Computed values

HfSi7C8 [Pm]
functional: PBE
mean electron mass: 0.44 electron masses

Ni6BSi2 [P-62m], +0.5% biaxial strain in the (0001) plane
functional: PBE
density of states within about 0.2 eV of the Fermi level: 0.462 states/eV per atom
energy relative to the unstrained cell: 0.271 meV/atom
mean in-plane stress, positive in tension: 0.815 GPa

TiMo2S6 [C2/m]
functional: rev-vdW-DF2
mean distance from the Mo site to its 6 nearest neighbours: 2.444 Å

zinc-blende vanadium nitride
functional: MS2
energy of formation: -0.81 eV per atom
lab value: VN (face centred cubic, Fm-3m): formation enthalpy -218 kJ/mol, or -1.13 eV/atom